Simulation summary

Calculations on the (130) surface of BaYCuS3 in Cmcm (ending in Cu over Ba) with r²SCAN yield a calculated gap at face of 1.41 eV. With r²SCAN, we obtain for the orthorhombic RhAsS (010) surface in Pca2₁, No. 29 (S-terminated, with Rh beneath) a calculated gap at face of 0.82 eV. Calculations on the orthorhombic bismuth selenobromide (100) surface in Pnma, No. 62 (Se-terminated, with Bi beneath) with r2SCAN+rVV10 yield a calculated gap at face of 1.87 eV. Calculations on the triclinic K₂PdS₈O₂₆ (1̄11) surface in P1̄, No. 2 (terminated by half a plane of O, with O beneath) with r²SCAN yield a calculated gap at face of 1.94 eV.